formula, symmetry, case, functional, remark, result
rhombohedral Ga7P5As2, No. 160, (10-10) plane strained biaxially by -1.5%, GGA-PBE, -, average volume per atom 21.2 Å³ per atom
monoclinic Mg2FeAs2O8, No. 14, -, PBE+U, -, lattice parameter a 5.388 Å; b lattice parameter 8.528 Å; c lattice constant 9.210 Å; β (conventional cell) 120.2 deg
CdZnS2, R3m, -1.6% uniaxial strain along [0001], r²SCAN, -, avg. transverse strain ε_T 0.511 %
monoclinic GeSi3O8, No. 10, (001) plane strained biaxially by +2%, GLLB-SC, -, average electron effective mass 0.47 m0
trigonal TaGe2Sb, No. 156, -, rSCAN, doubtful: it includes the strain energy of another functional's geometry, formation enthalpy 0.36 eV per atom
orthorhombic magnesium mercury oxide Mg3HgO4, No. 65, "biaxially strained by -2.25% in the (100) plane, cell otherwise fixed", GGA-PBE, -, elastic strain energy 12.50 meV per atom; average in-plane stress (tensile positive) -8.043 GPa
Mo4S3Se3Te2, Pm, -2% biaxial strain in the (001) plane, PBE+D3(BJ), -, d_max from Te to its first coordination shell 2.705 Å; strain perpendicular to the (001) plane 0.866 %
hexagonal Ge3Sn3N8, No. 174, -, r²SCAN, -, average electron effective mass 0.18 m0